Simulation summary

According to r²SCAN, Au₂Ag₂Ga (P4/mbm) (-1% uniaxial deformation along [110]) has a unit-cell parameter a of 6.703 Å, a c-axis length of 4.135 Å, a mass density of 12.14 g/cm^3, a mean nearest-neighbour (NN) spacing of 2.647 Å, a minimum first-shell coordination distance d_min of Au of 2.550 Å and a maximum first-shell Au–neighbour separation r_max of 2.900 Å.
At the r²SCAN level, HfZrTiRuN₄ (P2/m) (under biaxial strain of +3% in the (001) plane) shows a unit-cell parameter a of 5.359 Å, a lattice parameter b of 3.306 Å, a c-axis length of 5.376 Å, a mass density of 8.887 g/cm^3, a mean nearest-neighbour (NN) spacing of 2.209 Å and a minimum first-shell coordination distance d_min of Ru of 2.226 Å.